ωB97M-V//ωB97X-D3(BJ) predicts that the gas-phase dissociation SeMePh⁻ (in loosely held pieces) → SeMe⁻ + Ph (remark: not checked against measurements; the ion is at best metastable) has an E_diss at 0 K of 1.24 eV. r2SCAN-D4//ωB97X-D3(BJ) predicts that gaseous HfCl2(NH3) (name: amminedichlorohafnium) (remark: not checked against measurements; another form is lower in this method; this method's vertical and adiabatic electronic energies are in an impossible order, so at least one is poor) has an EA_ad (anion is a loosely bound fragment complex) of 0.53 eV. HSE06 on r2SCAN geometries gives a Ga atom (bonded to 5 O; to 4 O without the defect; 2.42 Å from the defect) at interstitial H (charge -1; as a hydroxyl; nearest metals Ga at 2.3 Å, Ga at 2.4 Å, Ga at 2.4 Å, Zn at 2.7 Å and Ga at 3.1 Å) in amorphous ternary oxide containing gallium and zinc in a mole ratio of 5 to 1 (remark: such values missed their lab check; a learned potential made the glass; metals trap two of the electrons; includes a lasting rearrangement of the glass) a C_Q(⁷¹Ga) of -18.1 MHz. transition-state theory on r2SCAN+rVV10 predicts that one Kr atom in HfAl₂O₅ (amorphous) (at one cell's bottleneck, in a ring of 4 Al, 1 Hf and 5 O atoms, centred 1 Å from the nearest atom of the undisturbed glass, closest contact Kr to O 2.55 Å) (remark: not checked against measurements; a learned potential made the glass; bonds of the glass change; one of the path's saddles is unconfirmed, so the barrier may be too low; a lower path may be missing; uncertain by an order of magnitude or more; a real film may be far more permeable) has a base-10 logarithm of the gas permeability of that cell in mol/(m·s·Pa) at 25 °C in the dilute limit of -126.6, a base-10 logarithm of the gas permeability of that cell in mol/(m·s·Pa) at 200 °C in the dilute limit of -85.2 and a base-10 logarithm of the gas permeability of that cell in mol/(m·s·Pa) at 400 °C in the dilute limit of -64.2. DD-PBE0 gives oxygen interstitial (O_i) in a-In-Ga-Zn-O with In:Ga:Zn = 3:1:1 (remark: a learned potential made the glass; not checked against measurements, and a related check on crystals missed) a σ of ε(0/-2) over sites of 0.21 eV and a σ[ε(0/-2) − E_V] over sites of 0.19 eV. r2SCAN meta-GGA predicts that dissolved Si in Mo3Al in Pm-3n (rich limits set by the pure elements or spontaneous vacancies, ignoring other compounds) (remark: this method missed its lab check; this route is in doubt) has an activation energy for Mo-vacancy-mediated diffusion at equilibrium under Mo-rich conditions, referenced to the most stable site of 7.35 eV and an Al-rich equilibrium activation enthalpy of diffusion via V_Mo, with its most stable site as the zero of energy of 5.64 eV. HSE06 hybrid DFT gives a substitutional nitrogen impurity at the oxygen site next to a substitutional gallium impurity at the aluminum site in θ-Al₂O₃ in C2/m (most stable configuration of each charge state) (remark: not checked against measurements) a trace of the relaxation volume tensor for q = -1, E_F at the VBM of 6.0 Å3, a charge-state -1 relaxation volume, Fermi level pinned to the conduction band edge of -1.2 Å3, a dE_f/dε_∥ ((001) biaxial strain, tension positive, charge state -1, E_F = E_VBM) of -123 meV/% and a first derivative of the defect formation energy with respect to tensile strain, [100] uniaxial stress, q = -1, Fermi level pinned at the top of the valence band of -40 meV/%. harmonic transition-state theory on optB88-vdW//rev-vdW-DF2 gives the reaction acac* → CH3C(CH)O* + CH3CO* on Ir(100) (acac: acetylacetonate) (remark: the same calculation in rev-vdW-DF2 missed its lab check on barriers) a log10(k_1/s⁻¹), forward step, T = 200 °C of 9.0, a log10(k_1/s⁻¹), forward step, T = 300 °C of 9.7, a log10(k_1/s⁻¹), forward step, T = 400 °C of 10.3 and a log10(k_rev/s⁻¹) at 300 °C, per site at unit coverages of 2.7.